DFT results

At the optPBE-vdW level, a neutral Ru antisite on the Zn site in Hf-Ru-Zn compound Hf4Ru5Zn (P4/mmm) (40 atoms per supercell, pure elements as reference) (remark: doubtful: it includes the strain energy of another functional's geometry) shows a defect formation enthalpy ΔH_f of 1.31 eV.
According to r2SCAN+SOC, a neutral Sn antisite on the Hf site (6-fold site) in hafnium tin nitride Hf3SnN2 (P6_3/mmc) (36 atoms per supercell, pure elements as reference) (remark: doubtful: it includes the strain energy of another functional's geometry) has a defect formation enthalpy ΔH_f of 7.02 eV.
At the PET-OMat-S (machine-learned potential) level, a neutral Li antisite on the Pb site in CsCl-type LiPb (32-atom cell, Pb-rich growth conditions) shows a defect formation enthalpy ΔH_f of 0.65 eV.
According to PBEsol, a neutral Co vacancy in cubic Laves phase ScCo2 (24-atom cell, Sc-rich growth conditions) has a defect formation enthalpy ΔH_f of 1.57 eV.
At the HSE06 level, a neutral Ni vacancy (8-fold site) in La-Ni-Cu compound LaNi3Cu (Imma) (30 atoms per supercell, pure elements as reference) (remark: doubtful: it includes the strain energy of another functional's geometry) shows a defect formation enthalpy ΔH_f of 0.54 eV.
At the PET-OMat-S (machine-learned potential) level, a neutral Ba interstitial in Cs2BaSn2Te4 (C2/m) (27-atom cell, from the pure elements) shows a defect formation enthalpy ΔH_f of -0.46 eV.
At the PET-MAD-S 1.6 (machine-learned potential) level, a neutral Pt vacancy (site 2 of 3) in ZrPt3S2Se6 (P3m1) (36 atoms per supercell, pure elements as reference) (remark: doubtful: it includes the strain energy of another functional's geometry) shows a defect formation enthalpy ΔH_f of 4.25 eV.
At the PBEsol level, a neutral Al vacancy (12-fold site) in Ti-Co-Al compound Ti2Co3Al3 (P4mm) (32 atoms per supercell, pure elements as reference) shows a defect formation enthalpy ΔH_f of 2.17 eV.
According to rVV10, a neutral O vacancy in HgO (C2/c) (36-atom cell, Hg-rich) has a defect formation enthalpy ΔH_f of 0.48 eV.
At the r2SCAN level, a neutral Cu antisite on the Ir site in iridium copper oxide IrCuO4 (I4_1md) (24 atoms per supercell, pure elements as reference) shows a defect formation enthalpy ΔH_f of 3.00 eV.
According to r2SCAN, a neutral Ba vacancy in Ba-Ga-Sn compound Ba2Ga7Sn (P-4m2) (30 atoms per supercell, pure elements as reference) has a defect formation enthalpy ΔH_f of 3.13 eV.
According to HSE06, a neutral Al antisite on the Ir site in Mg-Ir-Rh-Al compound MgIrRhAl (F-43m) (32 atoms per supercell, pure elements as reference) (remark: doubtful: it includes the strain energy of another functional's geometry) has a defect formation enthalpy ΔH_f of 0.97 eV.
According to HSE06, a neutral Ti vacancy (site 2 of 2) in tungsten titanium molybdenum carbide WTi3Mo2C6 (C2/m) (36 atoms per supercell, pure elements as reference) (remark: doubtful: it includes the strain energy of another functional's geometry) has a defect formation enthalpy ΔH_f of 5.78 eV.
At the r2SCAN level, a neutral Y antisite on the Bi site in yttrium bismuth telluride Y5Bi4Te (I4/m) (30 atoms per supercell, pure elements as reference) (remark: doubtful) shows a defect formation enthalpy ΔH_f of 5.31 eV.
At the PBEsol level, a neutral Br vacancy in RbBrCl2 (P6_3/mmc) (32 atoms per supercell, pure elements as reference) shows a defect formation enthalpy ΔH_f of 1.74 eV.
According to optB86b-vdW, a neutral Ge antisite on the Ir site (10-fold site) in titanium iridium germanide TiIrGe (P-62c) (36 atoms per supercell, pure elements as reference) (remark: doubtful: it includes the strain energy of another functional's geometry) has a defect formation enthalpy ΔH_f of 1.76 eV.